{"formula": "gaseous Si(CH2SiMe3)F3⁻", "case": "doublet, anion of: trifluoro(trimethylsilylmethyl)silane", "xc": "ωB97X-D3(BJ)", "remark": "the ion is at best metastable", "minimum Hirshfeld atomic spin population ρs(F)": 0.03, "maximum Hirshfeld atomic spin population for F": 0.10}
{"formula": "gaseous MoF3Cl3⁺", "case": "doublet, cation of: trichlorotrifluoromolybdenum", "xc": "ωB97X-D3(BJ)", "minimum Hirshfeld atomic spin population ρs(F)": -0.01, "maximum Hirshfeld atomic spin population for F": 0.00, "minimum Hirshfeld atomic spin population ρs(Cl)": 0.00, "maximum Hirshfeld atomic spin population for Cl": 0.59}
{"formula": "gaseous Nb(SiH3)F4⁻", "case": "doublet, anion of: tetrafluoro(silyl)niobium", "xc": "ωB97X-D3(BJ)", "minimum Hirshfeld atomic spin population ρs(F)": 0.00, "maximum Hirshfeld atomic spin population for F": 0.07}
{"formula": "gaseous WHF5⁺", "case": "doublet, rearranged, cation of: pentafluorohydridotungsten", "xc": "ωB97X-D3(BJ)", "minimum Hirshfeld atomic spin population ρs(F)": 0.01, "maximum Hirshfeld atomic spin population for F": 0.08}
{"formula": "gaseous Ta(tBu)F4⁺", "case": "doublet, cation of: (tert-butyl)tetrafluorotantalum", "xc": "ωB97X-D3(BJ)", "minimum Hirshfeld atomic spin population ρs(F)": 0.00, "maximum Hirshfeld atomic spin population for F": 0.04}
{"formula": "gaseous SeOF3", "case": "name: trifluorooxoselenium", "xc": "ωB97X-D3(BJ)", "minimum Hirshfeld atomic spin population ρs(F)": 0.03, "maximum Hirshfeld atomic spin population for F": 0.23}
{"formula": "gaseous MoH2F4⁻", "case": "doublet, anion of: tetrafluorodihydridomolybdenum", "xc": "ωB97X-D3(BJ)", "minimum Hirshfeld atomic spin population ρs(F)": 0.00, "maximum Hirshfeld atomic spin population for F": 0.08}
{"formula": "gaseous MoF3Cl2", "case": "name: dichlorotrifluoromolybdenum", "xc": "ωB97X-D3(BJ)", "minimum Hirshfeld atomic spin population ρs(F)": 0.00, "maximum Hirshfeld atomic spin population for F": 0.08, "minimum Hirshfeld atomic spin population ρs(Cl)": 0.07, "maximum Hirshfeld atomic spin population for Cl": 0.09}
{"formula": "gaseous [(CuF)2]⁺", "case": "doublet, cation of: copper monofluoride dimer", "xc": "ωB97X-D3(BJ)", "minimum Hirshfeld atomic spin population ρs(F)": 0.01, "maximum Hirshfeld atomic spin population for F": 0.14}
{"formula": "gaseous Mo(vinyl)F5⁻", "case": "doublet, anion of: pentafluoro(vinyl)molybdenum", "xc": "ωB97X-D3(BJ)", "minimum Hirshfeld atomic spin population ρs(F)": -0.01, "maximum Hirshfeld atomic spin population for F": 0.06}
{"formula": "gaseous WSF4⁺", "case": "doublet, cation of: tetrafluorosulfidotungsten", "xc": "ωB97X-D3(BJ)", "minimum Hirshfeld atomic spin population ρs(F)": -0.01, "maximum Hirshfeld atomic spin population for F": 0.05}
{"formula": "gaseous RuHF3⁺", "case": "doublet, cation of: trifluorohydridoruthenium", "xc": "ωB97X-D3(BJ)", "minimum Hirshfeld atomic spin population ρs(F)": -0.02, "maximum Hirshfeld atomic spin population for F": 0.12}